In2GaAlO6 [R3] by SevenNet-l3i5 (machine-learned potential) -> formation energy from the elements -2.0 eV atom⁻¹
ordered Ge0.5Si0.5O2 [P21/c], (010) face, 6.6 Å thin film by PBE -> average nearest-neighbour interatomic distance 1.773 Å, slab thickness between the outermost nuclei 6.256 Å, min. internuclear distance 1.714 Å